Computed values

The reaction Hf(NMe2)4 → C8H23HfN4* + H* (by C-H scission; Hf(NMe2)4 = tetrakis(dimethylamido)hafnium) at a full inhibitor layer of phenol (bound by phenol → C6H5O* + ½ H2; 2.5 per nm²), less one molecule per cell, on bare Ru(0001) (1.57 nm² cell) was studied in r2SCAN+rVV10 (remark: not checked against measurements; an unconfirmed saddle), where its TS energy relative to separated reactants equals -0.54 eV, its barrier height measured from the adsorbed state equals 0.59 eV and its increase in TS energy caused by the inhibitor, relative to the uninhibited surface, each at its best site equals 3.03 eV.
Within transition-state theory on r2SCAN+rVV10, Mo(CO)6 adsorbed on a full inhibitor layer of trimethoxy(phenyl)silane (bound by SiPh(OMe)3 → SiC8H11O2* + CH3O*; 1.1 per nm²) on TiN(100) (clean surface) (1.78 nm² supercell, gas pressure 10 Pa) (remark: not checked against measurements; with estimated vibrations) is found to have a log10 of the equilibrium fractional coverage of the molecular (non-dissociated) precursor state at 250 °C, ignoring its reactions of -4.2.
Within transition-state theory on r2SCAN+rVV10, the reaction Co(CO)3(NO) → Co(CO)2(NO)* + CO* at a full inhibitor layer of aniline (bound by aniline → C6H6N* + ½ H2; 5.4 per nm²) on pristine Cu(111) (1.48 nm² supercell, gas pressure 10 Pa) (remark: not checked against measurements; a surface atom is drawn up, over an unknown barrier; an unconfirmed saddle; with estimated vibrations) is found to have an Arrhenius activation energy of the reaction from the adsorbed state at 250 °C of 2.48 eV, a log10 of the forward prefactor in s⁻¹ at 250 °C, with the adsorbed state as the initial state of 12.5, a lg(k/s⁻¹) for the reaction starting from the adsorbed state, 250 °C of -11.4, a common logarithm of the rate coefficient for the reverse process (per second) at 250 °C of 11.6 and a log10(forward TOF / s⁻¹) at 250 °C, without the back reaction of -22.2.
Within transition-state theory on r2SCAN+rVV10, tetraisopropoxohafnium adsorbed on a full inhibitor layer of (dimethylamino)trimethylsilane (bound by SiMe3(NMe2) + H* → SiC3H9* + C2H7N; 2.5 per nm²) on OH-terminated amorphous HfO2 (6.7 OH nm⁻²) (1.19 nm² supercell, gas pressure 10 Pa) (remark: not checked against measurements; crowded by its periodic images; one patch of a glass that a learned potential made; with estimated vibrations) is found to have a log10 of the equilibrium fractional coverage of the molecular (non-dissociated) precursor state at 250 °C, ignoring its reactions of -6.7.
The reaction C6H15Si* + H2O → C6H16OSi + H* at a full inhibitor layer of butyl(dimethylamino)dimethylsilane (bound by SiMe2(nBu)(NMe2) + H* → SiC6H15* + C2H7N; 2.1 per nm²) on OH-terminated amorphous SiO2 (4.1 OH nm⁻²) (A = 1.45 nm² per cell) was studied in r2SCAN+rVV10 (remark: this method missed its lab check on layers' densities and losses; one patch of a glass that a learned potential made; the slab has a lower form), where its ΔE_rxn (separated reactants → adsorbed products) equals -0.25 eV, its net reaction energy with reactants and products at infinite separation equals 0.84 eV and its energy required to desorb the gaseous product equals 1.09 eV.
The reaction Ru(EtCp)* + H2 → RuH* + EtCpH on Si(100)-(2×1), with one H on each dimer atom, carrying the product of Si-H* + Ru(EtCp)(dmpd) → Si-Ru(EtCp)* + Hdmpd (1.18 nm² supercell, gas pressure 10 Pa) was studied in transition-state theory on optB88-vdW//r2SCAN+rVV10 (remark: not checked against measurements; other bonds change too; the product can fall back, so it assumes a further step that takes 1 s; the reference surface relaxed to a lower form; the saddle may be that of another motion), where its log10 of the site-normalised net rate (s⁻¹) at 150 °C, parallel reactions not considered equals -4.0, its log10 of the site-normalised net rate (s⁻¹) at 250 °C, parallel reactions not considered equals -3.3, its log10 of the site-normalised net rate (s⁻¹) at 350 °C, parallel reactions not considered equals -3.0 and its log10 of the site-normalised net rate (s⁻¹) at 450 °C, parallel reactions not considered equals -1.5.
The reaction Cl* + RuO4 → RuO4Cl* (bound by one of its O in the place of that Cl) on β-Si3N4(0001) with 6.0 Cl and 6.0 NH per nm² (1.50 nm² cell, gas at 10 Pa) was studied in transition-state theory on HSE06-D3(BJ)//r2SCAN+rVV10 (remark: r2SCAN+rVV10 missed its lab check on sticking probabilities; a lower path may exist), where its Arrhenius activation energy of the reaction from the adsorbed state at 250 °C equals 1.96 eV, its lg(k/s⁻¹) for the reaction starting from the adsorbed state, 250 °C equals -7.4 and its log10(forward TOF / s⁻¹) at 250 °C, without the back reaction equals -16.0.
Within rev-vdW-DF2//r2SCAN+rVV10, WF6 adsorbed on a full inhibitor layer of butanethiol (bound by BuSH → C4H9S* + ½ H2; 6.1 per nm²), less one molecule per cell, on pristine W(110) (A = 1.48 nm² per cell) (remark: not checked against measurements; the inhibitors move aside, over an unknown barrier; the reference layer relaxed to a lower form) is found to have an adsorption energy of the intact molecule, negative when bound of -1.42 eV.